Simulation summary

reaction CFCl2I(g) + e⁻ → CFClI(g) + Cl⁻(g); ωB97M-V//ωB97X-D3(BJ) (remark: not checked against measurements); thermochemical threshold at 0 K: -0.39 eV
gas-phase DEA channel TaCl3(OH) + e⁻ → TaCl3 + OH⁻; ωB97M-V//ωB97X-D3(BJ) (remark: not checked against measurements; a ground state's spin is unsure; spin-contaminated); thermochemical threshold at 0 K: 3.10 eV
the gas-phase ion-pair formation e⁻ + SiCpCl2 → SiCl2⁻ + Cp⁺ + e⁻; B2GP-PLYP-D3(BJ)//ωB97X-D3(BJ) (remark: not checked against measurements); thermochemical threshold at 0 K: 8.39 eV
the gas-phase dissociative ionization e⁻ + AsHPh → AsH⁺ + Ph + 2 e⁻; CCSD(T)//ωB97X-D3(BJ) (remark: not checked against measurements); thermochemical threshold at 0 K: 12.59 eV
gas-phase ion-pair formation e⁻ + HfMeF2 → HfMeF⁺ + F⁻ + e⁻; PBE0-D3(BJ)//ωB97X-D3(BJ) (remark: not checked against measurements); thermochemical threshold at 0 K: 10.38 eV
the gas-phase ion-pair formation e⁻ + SiH2FCl → SiHFCl⁺ + H⁻ + e⁻; CCSD(T)//ωB97X-D3(BJ) (remark: not checked against measurements); thermochemical threshold at 0 K: 11.30 eV
electron-impact ion-pair formation from gas-phase Mn(OH)2 yielding Mn(OH)⁺ and OH⁻; r2SCAN-D4//ωB97X-D3(BJ) (remark: not checked against measurements); thermochemical threshold at 0 K: 10.21 eV
reaction TiCl3(NC4H8)(g) + e⁻ → TiCl2(NC4H8)(g) + Cl⁻(g), ligand: pyrrolidino; r2SCAN-D4//ωB97X-D3(BJ) (remark: not checked against measurements); thermochemical threshold at 0 K: 0.86 eV
gas-phase dissociative electron attachment e⁻ + HNiPr2 → NHiPr⁻ + iPr, parent molecule: diisopropylamine; r2SCAN-D4//ωB97X-D3(BJ) (remark: not checked against measurements); thermochemical threshold at 0 K: 2.39 eV
gas-phase ion-pair formation e⁻ + GaMe(vinyl) → GaMe⁺ + C2H3⁻ + e⁻; PBE0-D3(BJ)//ωB97X-D3(BJ) (remark: not checked against measurements); thermochemical threshold at 0 K: 8.98 eV
gas-phase dissociative electron attachment e⁻ + BCl(NEtMe) → BCl⁻ + NEtMe; CCSD(T)//ωB97X-D3(BJ) (remark: not checked against measurements); thermochemical threshold at 0 K: 3.67 eV
the gas-phase dissociative electron attachment e⁻ + Mo(EtCp)(CO)(NO) → Mo(CO)(NO)⁻ + EtCp; PBE0-D3(BJ)//ωB97X-D3(BJ) (remark: not checked against measurements); thermochemical threshold at 0 K: 3.22 eV